[r2SCAN with HSE06's shift] amorphous As39Ge9Se52 (remark: a learned potential made the glass): refractive index n at λ = 1550 nm = 2.861
[r2SCAN with HSE06's shift] a-GeTeSe (atomic ratio Ge:Te:Se = 34:35:31) (remark: a learned potential made the glass): refractive index n at λ = 1550 nm = 3.423